Computed values

SevenNet-l3i5 (machine-learned potential) gives ordered Hf0.5Zr0.5 [P-6m2, No. 187] ((0001) biaxial strain, ε = +3%) (remark: without LO-TO splitting) a maximum zone-center phonon frequency (no LO-TO splitting) of 125 1/cm.